Simulation summary

zinc-blende ZnSe was studied in PBEsol, where its direction-averaged hole mass mh (harmonic mean) equals 0.219 m_e. In experiments on it, the hole mass is 0.6 m_e (zincblende). Within TPSS, yttrium niobate (No. 4) is found to have a direction-averaged hole mass mh (harmonic mean) of 1.908 m_e. Within r2SCAN, Ge2SiN4 (No. 9) (-3% uniaxial strain along [010]) (remark: doubtful) is found to have a direction-averaged hole mass mh (harmonic mean) of 1.326 m_e. An atomically thin sheet of vanadium rhenium selenide VReSe4 was studied in GLLB-SC (remark: doubtful), where its direction-averaged hole mass mh (harmonic mean) equals 1.459 m_e. Within PBE, ordered Sn0.5Si0.5O2 (No. 4) (+3% uniaxial strain along [010]) (remark: doubtful) is found to have a direction-averaged hole mass mh (harmonic mean) of 4.410 m_e. Within GFN1-xTB (tight binding), Si5GeN8 (Pm) (+3% biaxial strain in the (001) plane) is found to have a direction-averaged hole mass mh (harmonic mean) of 1.812 m_e, a strain energy per atom of 19.97 meV atom⁻¹ and a mean biaxial stress (tension positive) of 9.011 GPa. Within PBE, the cadmium lead telluride CdPbTe2 (No. 156) is found to have a direction-averaged hole mass mh (harmonic mean) of 0.805 m_e. ordered Cd0.5Zn0.5O (No. 156) was studied in SCAN, where its direction-averaged hole mass mh (harmonic mean) equals 0.250 m_e.